Calculated properties

rutile (titania) by DFT-LDA → total energy with respect to the anatase phase 5.81 meV per atom
stishovite (SiO2) (P42/mnm) by non-SCC DFTB (tight binding) → total energy with respect to the anatase phase -148.7 meV per atom
monoclinic HfO2 (hafnium dioxide) (C2/m, #12) by GGA-PBE (remark: doubtful: it includes the strain energy of another functional's geometry) → total energy with respect to the anatase phase 50.29 meV per atom